r2SCAN gives TiCo intermetallic [Pm-3m] (+1% (110) biaxial strain) a net moment of 0.45 μB/atom.
PBEsol gives Mn$_5$Ga intermetallic [Cmmm] (+1% (001) biaxial strain) a net moment of 0.57 μB/atom.
PBEsol gives CoCu2Ni2 [I4mm] a net moment of 0.46 μB/atom.
MS-PBEl predicts that bismuth ruthenium fluoride (BiRuF$_6$) [R-3] has a net moment of 0.12 μB/atom.
PBEsol predicts that calcium rhodium cobalt phosphide (CaRhCoP$_2$) [I-4m2] (under an applied pressure of 16 GPa) has a net moment of 0.00 μB/atom.
WC predicts that CrIr$_3$ intermetallic [Pm-3m] has a net moment of 0.30 μB/atom.
HSE06 predicts that cadmium chromium aluminum oxide (Cd$_2$CrAl$_3$O$_8$) [R-3m] (shear strain of +2.25% between the [11-20] and [0001] directions) has a net moment of 0.21 μB/atom.
r2SCAN predicts that Eu$_2$Zn$_7$Al intermetallic [P-4m2] (uniaxially strained by +2% along [110]) has a net moment of 1.41 μB/atom.